First-principles data

Q: What does r²SCAN+SOC give for holes in TaO(PO4) in Pnma?
A: The Seebeck coefficient at 900 K (doping 1e+18 per cm³) is 771 μV/K, the Seebeck coefficient at 900 K (doping 1e+19 per cm³) is 573 μV/K, the Seebeck coefficient at 900 K (doping 1e+20 per cm³) is 374 μV/K and the Seebeck coefficient at 900 K (doping 1e+21 per cm³) is 171 μV/K.

Q: What does r²SCAN+SOC give for CdInPS in R3m?
A: The undoped Seebeck coefficient with scattering by density of states (600 K) is -964 μV/K and the undoped Seebeck coefficient with scattering by density of states (900 K) is -640 μV/K.

Task: estimate the HSE06+SOC result for conduction electrons in cadmium metagermanate ilmenite in R-3.
Answer: Seebeck coefficient at 300 K (doping 1e+18 per cm³) -312 μV/K, Seebeck coefficient at 300 K (doping 1e+19 per cm³) -134 μV/K and Seebeck coefficient at 300 K (doping 1e+20 per cm³) -35 μV/K

Task: estimate the r²SCAN+U result for FNiO2 in C2221 (for T = 300 K).
Answer: median free path (heat carriers) 5.5 nm, median speed (heat carriers) 3.4 km/s and median lifetime (heat carriers) 1.5 ps

Q: What does r²SCAN give for Ba3O9Ru2Ta in P63/mmc (remark: has imaginary modes)?
A: The most imaginary phonon frequency is -61 cm-1.

Q: What does r²SCAN+rVV10 and r²SCAN give for Ca4BiSbO in I4mm?
A: The largest shear thickness coupling k2 is 8.4 %, the largest clamped film e31f is 0.66 C/m² and the largest harvesting figure is 2.2 GPa.

Task: estimate the r²SCAN result for ZrS2 (zirconium disulfide) in P21/m.
Answer: rms displacement along one axis at 0 K (Zr) 0.038 Å and rms displacement along one axis at 0 K (S) 0.049 Å

Q: What does HSE06+SOC give for conduction electrons in Ba3Ge2Mg in Ibam?
A: The Seebeck coefficient at 900 K (doping 1e+18 per cm³) is -159 μV/K, the Seebeck coefficient at 900 K (doping 1e+19 per cm³) is -265 μV/K, the Seebeck coefficient at 900 K (doping 1e+20 per cm³) is -219 μV/K and the Seebeck coefficient at 900 K (doping 1e+21 per cm³) is -115 μV/K.

Task: estimate the r²SCAN+U and HSE06 result for CaCrLaO6Ta in Pc.
Answer: elastic constant (C46) -8.2 GPa

Task: estimate the r²SCAN result for AlLu3O6 in Cmc21.
Answer: mean on site force constant (Lu) 253 N/m, mean on site force constant (Al) 447 N/m and mean on site force constant (O) 215 N/m

Q: What does r²SCAN+U give for CoCrLa2O6 in R-3?
A: The energy above hull is 0.0 meV/atom and the density is 7.04 g/cm³.

Q: What does r²SCAN+SOC give for holes in CaVF7 in P21/m (remark: The holes are so heavy that they may hop rather than move in bands, which the calculation assumes)?
A: The highest power factor over relaxation time (300 K) is 9.4 ×10¹⁰ W/(m K² s), the highest power factor over relaxation time (600 K) is 9.8 ×10¹⁰ W/(m K² s) and the highest power factor over relaxation time (900 K) is 8.8 ×10¹⁰ W/(m K² s).